First-principles data

r²SCAN predicts that a sheet of WSSe (+1.2% biaxial strain in its plane) (remark: doubtful) has an ionization energy of 5.9 eV.

r²SCAN gives a 2D sheet of CuBrCl an ionization energy of 6.7 eV.

GGA-PBE predicts that a 2D sheet of InSbSeTe<sub>2</sub> (+3% biaxial strain in its plane) (remark: doubtful) has an ionization energy of 5.6 eV.

PBE0@PBE predicts that a two-dimensional structure of NbSeSBr2 has an ionization energy of 5.9 eV.

r²SCAN predicts that a 2D sheet of Zr<sub>3</sub>GeSSe<sub>7</sub> (remark: doubtful) has an ionization energy of 6.0 eV.

HSE06@PBE gives a 2D sheet of GST-124 (GeSb<sub>2</sub>Te<sub>4</sub>) (-1% uniaxial strain in its plane, at right angles to a shortest lattice vector) (remark: doubtful) an ionization energy of 4.7 eV.

GGA-PBE predicts that a sheet of WSe2 has an ionization energy of 5.1 eV.

HSE03 gives a 2D sheet of MnSb<sub>2</sub>F<sub>12</sub> (-0.75% uniaxial strain in its plane, at right angles to a shortest lattice vector) an ionization energy of 9.8 eV.